Relaxed structures from a DFT study of these cases:
- Sn on Ga's site with added H near the interface of amorphous HfO2 on amorphous InGaZnO4
- Sn on Ga's site near the interface of amorphous HfO2 on amorphous InGaZnO4

They can include metastable forms and reference structures, such as a clean host or a free molecule. Learned potentials proposed many of the starting structures, and made any amorphous part.

A periodic cell (Ga19HHf40In20O160SnZn20, charge +1, net moment 1 μB), relaxed in r2SCAN:
261
Lattice="11 0 0 0 11 0 0 0 26.3517" pbc="T T T"
O 7.87 1.02 0.031
O 6.05 8.384 0.073
In 1.714 9.316 0.221
O 4.365 5.703 0.43
O 5.17 0.079 0.456
Ga 0.859 4.343 0.717
O 3.426 8.265 0.663
In 9.503 2.168 0.879
O 10.361 5.595 0.876
Zn 5.216 2.018 0.989
O 0.204 7.965 1.108
O 7.606 9.765 1.518
Zn 6.974 7.501 1.574
O 7.17 5.426 1.679
In 4.829 9.565 1.813
In 9.685 9.578 1.839
O 0.737 10.296 1.833
In 1.873 1.041 1.909
Zn 7.25 0.587 2.043
O 0.762 2.852 1.989
O 1.83 5.375 1.98
O 3.655 2.147 2.194
Ga 8.982 5.511 2.229
In 3.625 6.6 2.201
O 6.636 2.425 2.311
O 8.784 7.461 2.279
Ga 0.64 6.777 2.466
O 9.251 0.841 2.608
O 9.218 3.659 2.638
O 5.354 7.746 2.762
O 3.193 10.434 2.83
Zn 2.928 3.77 2.877
Zn 6.169 4.202 2.872
O 1.974 7.827 3.133
O 4.492 4.881 3.441
O 5.834 10.865 3.381
O 10.447 5.936 3.632
Ga 1.602 9.614 3.572
Zn 4.212 0.927 3.712
Zn 8.12 2.445 3.817
In 0.095 3.856 3.787
O 10.329 9.299 3.909
O 1.225 0.606 4.082
O 7.667 5.991 4.497
In 9.114 7.615 4.49
In 10.181 0.392 4.559
O 1.989 3.995 4.577
In 5.789 7.185 4.726
Ga 6.825 10.386 4.824
O 3.675 6.824 4.944
O 6.739 3.266 4.993
O 7.283 8.659 4.979
O 8.149 0.701 5.183
O 10.197 2.616 5.171
O 3.718 1.718 5.389
In 3.655 4.8 5.523
O 2.044 9.419 5.452
Ga 7.259 4.8 5.841
In 2.002 0.625 6.087
Zn 5.401 2.176 6.056
Ga 2.998 7.997 6.138
O 5.965 0.101 6.312
O 5.643 5.599 6.282
O 9.922 7.528 6.445
O 10.939 10.772 6.46
O 4.75 8.482 6.72
Zn 0.392 8.819 6.687
Ga 10.63 3.033 6.913
Ga 7.723 1.008 7.037
O 0.094 4.752 7.321
O 8.344 4.865 7.331
O 1.827 7.409 7.417
O 3.309 4.438 7.546
Ga 9.768 6.062 7.497
Ga 4.868 10.16 7.452
O 0.984 1.913 7.629
O 9.175 2.176 7.745
O 6.451 2.266 7.684
Zn 5.594 6.957 7.679
O 3.144 10.759 7.724
Zn 1.755 5.554 8.02
O 8.438 10.602 7.99
In 10.367 0.391 8.415
O 7.225 7.224 8.644
O 0.611 9.562 8.75
In 7.792 3.487 8.898
O 5.745 10.422 9.037
Zn 2.037 2.256 9.164
Ga 4.213 4.516 9.233
O 4.517 6.446 9.181
O 10.255 6.573 9.245
In 7.601 9.157 9.152
Ga 2.374 10.006 9.252
Zn 5.479 1.41 9.418
O 3.931 2.652 9.57
Ga 10.892 8.247 9.834
O 6.094 4.521 9.977
O 2.439 5.309 10.043
O 3.63 8.929 10.058
O 2.109 0.429 10.338
O 7.102 2.034 10.285
O 9.982 0.952 10.374
Ga 3.174 7.088 10.381
O 9.32 8.978 10.439
O 8.993 3.976 10.596
In 6.352 6.623 10.555
Ga 9.66 5.681 10.769
O 1.371 7.779 10.847
O 1.371 2.718 10.97
O 6.56 8.761 10.986
Ga 5.046 9.837 10.955
O 5.054 0.625 11.332
In 8.2 0.688 11.347
Zn 0.538 0.662 11.491
In 3.391 1.81 11.601
Ga 1.755 4.387 11.612
O 8.24 6.472 11.616
Zn 6.773 3.445 11.682
O 4.478 6.795 11.805
O 0.054 5.191 11.881
O 3.54 3.929 12.16
In 9.864 3.259 12.452
In 8.783 8.529 12.452
O 10.908 9.952 12.464
H 4.348 8.393 12.708
Sn 1.267 8.461 12.837
O 7.951 2.219 12.879
Ga 4.439 5.322 12.896
O 4.538 9.349 12.857
O 7.84 10.52 12.979
O 6.204 4.635 13.114
O 10.834 1.592 13.181
O 10.567 7.462 13.335
O 2.721 0.957 13.397
O 2.185 6.678 13.508
O 1.251 3.92 13.595
Zn 7.81 5.912 13.694
O 7.505 7.787 13.848
O 9.454 4.65 13.976
Zn 10.329 10.814 14.019
Hf 0.33 5.713 14.15
Zn 6.141 9.024 14.11
Zn 3.375 10.297 14.256
Hf 1.467 2.131 14.459
Hf 7.422 1.012 14.577
O 4.333 5.539 14.753
O 1.956 8.884 14.855
O 5.67 2.226 15.066
O 8.975 10.953 15.346
Hf 5.744 4.237 15.354
Hf 3.132 7.154 15.383
O 0.676 0.311 15.527
O 4.796 8.299 15.451
O 6.192 10.606 15.471
O 7.392 5.233 15.622
O 8.443 2.413 15.709
O 2.876 2.693 15.855
O 0.125 2.808 15.917
O 1.715 5.663 15.872
O 10.266 6.033 15.901
O 3.403 10.818 16.123
Hf 9.206 4.316 16.162
Hf 9.984 1.211 16.577
Hf 4.436 1.403 16.553
Hf 1.256 9.725 16.758
O 7.517 7.841 16.928
Hf 5.978 9.119 17.035
O 10.798 8.258 17.132
O 2.405 7.851 17.205
O 5.42 4.258 17.291
Hf 1.733 3.373 17.492
Hf 0.617 6.418 17.463
O 10.863 4.337 17.667
O 10.357 10.597 17.779
O 8.306 4.615 17.938
O 5.83 1.456 18
O 5.119 7.463 17.99
Hf 6.769 6.098 18.127
Hf 8.996 8.682 18.131
O 9.268 1.932 18.318
O 3.446 2.318 18.276
O 7.56 10.113 18.287
O 2.156 10.27 18.384
O 0.979 1.949 18.625
O 2.095 5.144 18.581
O 4.945 9.975 18.624
Hf 3.508 8.497 19.05
Hf 5.223 3.243 19.163
O 8.111 7.161 19.249
Hf 9.787 3.727 19.293
O 10.564 6.168 19.318
Hf 6.264 0.247 19.723
Hf 9.796 0.386 19.659
Hf 2.554 0.833 19.707
O 5.815 5.28 19.679
O 1.632 7.771 19.719
O 9.972 9.095 19.909
O 6.827 2.498 20.169
O 4.542 1.278 20.37
Hf 1.349 5.767 20.391
O 8.605 4.729 20.521
O 0.569 0.192 20.646
O 2.959 9.927 20.64
O 8.116 0.054 20.716
O 0.371 4.04 20.712
O 4.239 7.597 20.691
O 9.704 2.154 20.776
O 4.156 3.831 20.788
Hf 9.236 6.612 20.943
Hf 0.785 9.121 21.07
O 2.26 2.035 21.368
O 5.979 9.947 21.463
Hf 4.647 5.717 21.589
Hf 7.497 3.546 21.759
O 0.125 7.033 21.76
Hf 0.377 2.259 21.895
O 7.923 7.817 21.855
O 2.518 5.92 21.994
Hf 4.107 2.337 22.326
O 6.491 5.219 22.27
Hf 4.168 9.225 22.276
Hf 7.897 9.772 22.344
O 10.088 9.575 22.528
O 2.072 8.673 22.617
O 4 0.227 22.838
O 6.137 2.411 22.873
O 8.925 5.605 22.854
O 5.083 7.39 23.107
O 4.137 4.289 23.206
O 8.685 2.899 23.266
O 0.605 0.822 23.45
O 0.39 3.413 23.532
Hf 1.508 6.952 23.467
Hf 7.226 6.729 23.567
O 8.502 0.126 23.946
O 7.268 8.77 24.079
O 3.248 2.126 24.295
Hf 9.668 4.413 24.368
Hf 10.375 10.425 24.358
O 3.943 9.265 24.512
O 6.102 0.294 24.554
Hf 7.29 1.978 24.58
O 0.064 6.018 24.601
O 2.93 6.324 24.702
Hf 4.105 0.242 24.868
O 5.876 5.82 24.879
O 0.586 8.624 24.873
Hf 1.188 2.056 25.014
Hf 3.986 4.335 25.176
O 8.466 6.336 25.253
Hf 4.559 7.403 25.319
O 8.228 3.58 25.639
O 5.555 3.048 25.717
Hf 7.247 10.007 25.769
O 10.767 0.799 25.904
O 10.731 3.334 25.929
Hf 10.13 7.275 25.869
O 9.28 9.256 25.886
O 2.245 3.684 26.012
O 2.361 0.391 26.106
Zn 6.835 4.816 26.24

A periodic cell (Ga19HHf40In20O160SnZn20), relaxed in r2SCAN:
261
Lattice="11 0 0 0 11 0 0 0 26.3517" pbc="T T T"
O 7.905 1.046 0.046
O 6.066 8.398 0.073
In 1.742 9.327 0.208
O 4.376 5.713 0.432
O 5.215 0.08 0.456
Ga 0.854 4.345 0.712
O 3.443 8.27 0.667
O 10.365 5.589 0.847
In 9.562 2.137 0.902
Zn 5.256 2.015 0.997
O 0.225 7.956 1.108
O 7.627 9.758 1.519
Zn 6.991 7.487 1.55
O 7.186 5.414 1.665
In 4.862 9.555 1.803
In 9.706 9.564 1.834
O 0.766 10.281 1.83
In 1.894 1.032 1.906
O 0.756 2.831 1.969
O 1.838 5.367 1.974
Zn 7.288 0.579 2.054
O 3.675 2.131 2.182
Ga 8.998 5.485 2.2
In 3.638 6.594 2.204
O 8.793 7.434 2.27
O 6.653 2.398 2.353
Ga 0.655 6.772 2.466
O 9.294 0.793 2.597
O 9.227 3.636 2.626
Zn 2.949 3.768 2.824
O 5.376 7.725 2.751
O 3.223 10.426 2.818
Zn 6.211 4.185 2.86
O 1.994 7.812 3.131
O 4.527 4.84 3.418
O 5.849 10.838 3.363
O 10.462 5.908 3.611
Ga 1.641 9.603 3.556
Zn 4.243 0.923 3.704
In 0.104 3.83 3.784
Zn 8.154 2.424 3.861
O 10.342 9.248 3.897
O 1.248 0.575 4.075
In 10.198 0.333 4.547
O 2.009 3.942 4.523
O 7.685 5.911 4.506
In 9.114 7.567 4.473
In 5.804 7.106 4.698
Ga 6.832 10.323 4.795
O 3.686 6.75 4.891
O 7.283 8.595 4.952
O 8.157 0.631 5.149
O 10.162 2.551 5.11
O 6.762 3.188 5.054
O 3.739 1.699 5.385
O 2.079 9.379 5.432
In 3.673 4.722 5.489
Ga 7.27 4.736 5.877
In 2.034 0.571 6.077
Zn 5.419 2.108 6.095
Ga 3 7.919 6.083
O 5.963 0.038 6.276
O 5.646 5.541 6.26
O 9.917 7.452 6.421
O 10.968 10.709 6.428
Zn 0.401 8.749 6.634
O 4.744 8.418 6.664
Ga 10.611 2.927 6.863
Ga 7.737 0.901 7.011
O 0.127 4.655 7.123
O 1.811 7.291 7.318
O 8.359 4.752 7.36
Ga 9.797 5.935 7.409
Ga 4.887 10.082 7.428
O 3.315 4.332 7.492
O 0.988 1.85 7.573
Zn 5.602 6.921 7.636
O 6.474 2.132 7.739
O 9.177 2.069 7.704
O 3.187 10.737 7.722
O 8.48 10.446 7.845
Zn 1.748 5.448 7.966
In 10.367 0.263 8.394
O 7.218 7.152 8.614
O 0.666 9.451 8.663
In 7.839 3.314 8.972
O 5.827 10.281 8.977
Zn 2.071 2.249 9.064
O 10.4 6.343 9.136
O 4.524 6.358 9.105
In 7.689 9.07 9.112
Ga 4.231 4.446 9.182
Ga 2.377 9.98 9.239
Zn 5.516 1.339 9.41
O 3.934 2.608 9.533
Ga 0.017 8.042 9.684
O 6.121 4.411 9.946
O 2.451 5.218 9.955
O 3.643 8.853 9.957
O 1.993 0.408 10.273
O 9.841 0.816 10.289
Ga 3.195 7.005 10.33
O 9.415 8.656 10.265
O 7.109 1.895 10.421
In 6.359 6.518 10.493
O 9.133 3.836 10.551
Ga 9.705 5.568 10.675
O 1.44 7.641 10.759
Ga 5.062 9.718 10.816
O 1.36 2.723 10.878
O 6.632 8.727 10.989
O 4.859 0.519 11.093
Zn 0.421 0.874 11.34
In 3.318 1.789 11.543
O 8.241 6.292 11.524
In 8.166 0.54 11.633
Ga 1.739 4.383 11.554
Zn 6.734 3.325 11.739
O 4.53 6.711 11.691
O 0.076 5.21 11.863
O 3.497 3.925 12.145
In 8.767 8.293 12.307
In 9.836 3.275 12.541
O 9.528 10.192 12.488
Sn 1.252 8.643 12.714
H 4.914 10.576 12.805
Ga 4.438 5.314 12.856
O 4.476 9.696 12.862
O 8.008 2.234 12.973
O 10.913 1.586 13.113
O 6.174 4.577 13.111
O 10.578 7.538 13.238
O 6.833 10.832 13.209
O 2.783 1.083 13.427
O 2.18 6.859 13.456
O 1.227 3.966 13.615
Zn 7.756 5.843 13.66
O 7.419 7.714 13.719
Zn 6.052 8.959 13.863
O 9.46 4.739 13.97
Zn 10.28 10.82 14.04
Hf 0.379 5.834 14.093
Zn 3.24 10.378 14.325
Hf 1.476 2.19 14.484
Hf 7.198 1.098 14.711
O 4.336 5.668 14.691
O 1.948 8.949 14.92
O 5.542 2.388 15.135
Hf 3.141 7.302 15.334
O 8.794 0.034 15.355
Hf 5.678 4.363 15.414
O 4.855 8.462 15.416
O 0.544 0.305 15.456
O 7.37 5.305 15.617
O 8.41 2.552 15.748
O 1.754 5.812 15.811
O 2.856 2.74 15.907
O 0.114 2.802 15.941
O 10.31 6.116 15.857
O 5.936 10.97 15.909
Hf 9.201 4.414 16.143
O 3.166 10.931 16.195
Hf 9.874 1.265 16.54
Hf 4.458 1.37 16.623
Hf 1.273 9.814 16.767
O 7.543 7.924 16.934
Hf 5.99 9.207 17.053
O 2.447 7.928 17.227
O 10.814 8.318 17.159
O 5.412 4.436 17.356
Hf 0.65 6.483 17.42
Hf 1.729 3.383 17.53
O 10.88 4.408 17.636
O 10.306 10.672 17.772
O 8.323 4.727 17.934
O 5.139 7.579 18.026
O 5.86 1.621 18.089
Hf 9.017 8.768 18.137
Hf 6.778 6.193 18.155
O 9.266 2.008 18.323
O 3.447 2.36 18.337
O 7.546 10.177 18.335
O 2.091 10.312 18.471
O 2.109 5.188 18.563
O 4.901 10.127 18.6
O 0.969 2.011 18.716
Hf 3.508 8.592 19.06
Hf 5.234 3.344 19.189
Hf 9.806 3.802 19.272
O 10.591 6.223 19.312
O 8.139 7.25 19.268
Hf 6.285 0.35 19.738
Hf 9.822 0.47 19.662
Hf 2.57 0.895 19.749
O 5.824 5.394 19.723
O 1.661 7.828 19.748
O 10.001 9.176 19.918
O 6.832 2.601 20.226
O 4.562 1.341 20.43
Hf 1.374 5.822 20.369
O 8.609 4.797 20.495
O 8.144 0.133 20.738
O 0.57 0.267 20.699
O 0.381 4.109 20.723
O 4.258 7.681 20.705
O 2.978 9.995 20.68
O 9.709 2.244 20.772
O 4.154 3.904 20.806
Hf 9.264 6.657 20.931
Hf 0.802 9.186 21.075
O 2.279 2.094 21.414
O 6.007 9.996 21.473
Hf 4.668 5.789 21.59
Hf 7.563 3.62 21.793
O 0.139 7.079 21.765
Hf 0.383 2.322 21.898
O 7.96 7.851 21.876
O 2.54 5.972 21.984
Hf 4.141 2.396 22.338
O 6.502 5.266 22.287
Hf 4.191 9.274 22.284
Hf 7.918 9.813 22.338
O 10.111 9.604 22.541
O 2.089 8.72 22.631
O 8.925 5.585 22.844
O 4.029 0.276 22.859
O 6.184 2.483 22.91
O 5.099 7.43 23.117
O 4.154 4.336 23.219
O 8.765 2.892 23.266
O 0.61 0.863 23.458
O 0.438 3.457 23.547
Hf 1.526 6.987 23.451
Hf 7.244 6.762 23.573
O 8.527 0.156 23.956
O 7.279 8.813 24.079
O 3.281 2.171 24.32
Hf 9.694 4.436 24.371
Hf 10.4 10.45 24.361
O 3.966 9.301 24.526
O 6.133 0.333 24.56
Hf 7.349 1.995 24.569
O 0.081 6.048 24.588
O 2.936 6.356 24.707
Hf 4.139 0.279 24.877
O 5.893 5.858 24.886
O 0.604 8.651 24.876
Hf 1.212 2.074 25.013
Hf 3.989 4.351 25.182
O 8.488 6.386 25.238
Hf 4.568 7.424 25.313
O 8.225 3.625 25.601
O 5.561 3.083 25.754
Hf 7.262 10.03 25.772
O 10.813 0.796 25.924
O 10.731 3.324 25.924
Hf 10.152 7.298 25.858
O 9.3 9.277 25.889
O 2.247 3.708 26.019
O 2.394 0.407 26.111
Zn 6.806 4.802 26.234

A periodic cell (Ga19HHf40In20O160SnZn20), relaxed in r2SCAN:
261
Lattice="11 0 0 0 11 0 0 0 26.3517" pbc="T T T"
O 7.905 1.044 0.044
O 6.067 8.398 0.078
In 1.743 9.326 0.208
O 4.378 5.714 0.433
O 5.211 0.081 0.457
Ga 0.859 4.344 0.713
O 3.444 8.271 0.667
O 10.368 5.59 0.846
In 9.56 2.14 0.9
Zn 5.253 2.016 1
O 0.225 7.957 1.107
O 7.629 9.759 1.518
Zn 6.989 7.492 1.562
O 7.185 5.416 1.672
In 4.856 9.557 1.806
In 9.707 9.567 1.833
O 0.767 10.28 1.83
In 1.895 1.03 1.909
O 0.763 2.834 1.975
O 1.839 5.367 1.975
Zn 7.29 0.583 2.05
O 3.674 2.132 2.187
Ga 9 5.487 2.196
In 3.639 6.594 2.205
O 8.793 7.436 2.274
O 6.656 2.404 2.35
Ga 0.654 6.772 2.465
O 9.297 0.792 2.592
O 9.227 3.638 2.625
Zn 2.943 3.765 2.835
O 5.372 7.729 2.76
O 3.22 10.423 2.833
Zn 6.208 4.188 2.871
O 1.994 7.812 3.13
O 4.521 4.843 3.421
O 5.846 10.846 3.352
O 10.46 5.91 3.611
Ga 1.63 9.599 3.561
Zn 4.241 0.925 3.712
In 0.102 3.834 3.785
Zn 8.146 2.434 3.864
O 10.344 9.252 3.897
O 1.244 0.574 4.077
In 10.191 0.341 4.545
O 2.003 3.954 4.537
O 7.678 5.926 4.528
In 9.114 7.572 4.476
In 5.798 7.123 4.715
Ga 6.828 10.335 4.786
O 3.677 6.752 4.906
O 7.284 8.608 4.947
O 6.746 3.207 5.047
O 8.149 0.647 5.143
O 10.157 2.56 5.112
O 3.728 1.72 5.383
O 2.05 9.362 5.445
In 3.68 4.72 5.493
Ga 7.259 4.745 5.89
In 2.024 0.584 6.076
Zn 5.41 2.116 6.101
Ga 2.993 7.919 6.1
O 5.943 0.051 6.254
O 5.635 5.55 6.276
O 9.941 7.449 6.416
O 10.96 10.729 6.428
Zn 0.394 8.765 6.642
O 4.739 8.423 6.673
Ga 10.602 2.932 6.867
Ga 7.718 0.9 7.01
O 0.107 4.664 7.135
O 8.344 4.754 7.376
Ga 9.773 5.947 7.423
O 1.858 7.296 7.392
Ga 4.883 10.094 7.431
O 3.336 4.349 7.511
O 0.987 1.867 7.572
O 6.468 2.141 7.737
O 9.17 2.071 7.705
Zn 5.571 6.926 7.655
O 3.17 10.738 7.707
O 8.471 10.444 7.831
Zn 1.735 5.425 7.943
In 10.345 0.268 8.394
O 7.219 7.181 8.577
O 0.64 9.458 8.659
In 7.83 3.294 8.979
O 5.824 10.326 8.957
Zn 2.076 2.226 9.068
O 10.368 6.361 9.147
In 7.61 9.117 9.123
Ga 4.23 4.426 9.212
O 4.557 6.355 9.193
Ga 2.37 9.975 9.226
Zn 5.497 1.272 9.437
O 3.942 2.586 9.544
Ga 10.952 8.075 9.691
O 3.641 8.854 9.936
O 6.118 4.423 9.979
O 2.436 5.226 9.95
Ga 3.097 7.037 10.212
O 1.975 0.399 10.262
O 9.816 0.821 10.292
O 9.348 8.679 10.268
O 7.078 1.888 10.428
In 6.413 6.529 10.456
O 9.125 3.825 10.556
Ga 9.709 5.554 10.681
O 1.39 7.66 10.746
O 1.37 2.713 10.879
O 6.553 8.681 10.979
O 4.834 0.484 11.149
Ga 4.951 9.683 11.091
Zn 0.405 0.862 11.332
O 8.247 6.283 11.531
In 8.13 0.522 11.63
In 3.31 1.762 11.552
Ga 1.73 4.373 11.559
Zn 6.716 3.318 11.745
O 4.41 6.778 11.785
O 0.073 5.194 11.869
O 3.514 3.94 12.088
H 4.338 7.672 12.334
In 8.753 8.286 12.328
In 9.818 3.254 12.546
O 9.497 10.19 12.489
Sn 1.242 8.644 12.734
O 4.296 9.117 12.794
Ga 4.412 5.264 12.908
O 7.986 2.214 12.971
O 10.912 1.577 13.107
O 6.16 4.59 13.1
O 10.565 7.519 13.249
O 6.792 10.799 13.209
O 2.789 1.033 13.425
O 2.166 6.834 13.449
O 1.257 3.94 13.608
Zn 7.757 5.855 13.68
O 7.36 7.713 13.697
Zn 6.018 9.034 13.842
O 9.459 4.722 13.969
Zn 10.281 10.81 14.028
Hf 0.386 5.814 14.092
Zn 3.401 10.299 14.192
Hf 1.486 2.147 14.484
Hf 7.189 1.08 14.703
O 4.341 5.66 14.713
O 1.959 8.935 14.896
O 5.541 2.381 15.141
O 8.793 0.024 15.342
Hf 3.148 7.316 15.332
O 0.54 0.3 15.447
Hf 5.691 4.351 15.441
O 4.87 8.468 15.443
O 7.382 5.291 15.613
O 8.403 2.54 15.745
O 1.764 5.812 15.809
O 2.856 2.721 15.902
O 0.112 2.791 15.932
O 10.316 6.104 15.855
O 5.952 10.963 15.919
Hf 9.214 4.395 16.145
O 3.195 10.905 16.089
Hf 9.87 1.253 16.534
Hf 4.453 1.343 16.613
Hf 1.317 9.818 16.725
O 7.571 7.913 16.938
O 10.841 8.324 17.142
Hf 6.017 9.193 17.054
O 2.471 7.929 17.219
O 5.42 4.436 17.37
Hf 0.658 6.483 17.411
Hf 1.735 3.381 17.525
O 10.889 4.404 17.632
O 10.313 10.671 17.771
O 8.334 4.721 17.932
O 5.165 7.573 18.039
O 5.861 1.612 18.086
Hf 9.045 8.767 18.132
Hf 6.797 6.192 18.176
O 9.274 2.008 18.318
O 3.45 2.35 18.327
O 7.573 10.177 18.337
O 2.143 10.343 18.421
O 2.117 5.186 18.558
O 4.921 10.121 18.593
O 0.973 2.024 18.724
Hf 3.524 8.592 19.053
Hf 5.237 3.33 19.191
Hf 9.818 3.799 19.271
O 10.6 6.225 19.306
O 8.153 7.253 19.276
Hf 6.295 0.346 19.732
Hf 9.826 0.468 19.658
Hf 2.574 0.896 19.745
O 5.836 5.386 19.735
O 1.668 7.835 19.736
O 10.014 9.173 19.917
O 6.839 2.593 20.224
O 4.567 1.34 20.425
Hf 1.383 5.826 20.362
O 8.617 4.794 20.493
O 8.151 0.131 20.74
O 0.58 0.261 20.686
O 0.388 4.115 20.726
O 4.263 7.678 20.703
O 2.98 9.992 20.667
O 9.718 2.242 20.77
O 4.157 3.899 20.805
Hf 9.274 6.655 20.933
Hf 0.809 9.184 21.075
O 2.284 2.094 21.416
O 6.012 9.993 21.47
Hf 4.675 5.785 21.59
Hf 7.568 3.618 21.79
O 0.148 7.081 21.761
Hf 0.39 2.326 21.897
O 7.97 7.849 21.879
O 2.546 5.971 21.98
Hf 4.145 2.393 22.337
O 6.508 5.262 22.292
Hf 4.196 9.27 22.279
Hf 7.922 9.811 22.337
O 10.116 9.604 22.54
O 2.097 8.718 22.629
O 8.933 5.584 22.842
O 4.032 0.272 22.856
O 6.188 2.48 22.908
O 5.104 7.428 23.115
O 4.159 4.334 23.22
O 8.767 2.893 23.267
Hf 1.533 6.985 23.448
O 0.613 0.864 23.455
O 0.441 3.457 23.549
Hf 7.249 6.76 23.573
O 8.529 0.155 23.955
O 7.28 8.811 24.08
O 3.283 2.168 24.319
Hf 9.697 4.437 24.373
Hf 10.402 10.45 24.359
O 3.972 9.298 24.524
O 6.135 0.332 24.561
Hf 7.35 1.995 24.569
O 0.087 6.048 24.585
O 2.942 6.354 24.705
Hf 4.14 0.276 24.876
O 5.898 5.859 24.889
O 0.608 8.652 24.874
Hf 1.216 2.073 25.013
Hf 3.992 4.351 25.182
O 8.495 6.381 25.236
Hf 4.574 7.423 25.314
O 8.228 3.623 25.605
O 5.564 3.083 25.755
Hf 7.263 10.028 25.772
O 10.814 0.797 25.922
O 10.735 3.325 25.926
Hf 10.157 7.299 25.855
O 9.302 9.276 25.886
O 2.251 3.707 26.019
O 2.396 0.405 26.112
Zn 6.807 4.8 26.24
